With MACE-MPA-0 (machine-learned potential), we obtain for Ag$_{2}$HgSnS$_{2}$TeSe (P1) an E$_{f}$ of -0.22 eV per atom.

With optB88-vdW, we obtain for La$_{2}$B$_{3}$C (Imm2) (remark: doubtful: it includes the strain energy of another functional's geometry) an E$_{f}$ of -0.22 eV per atom.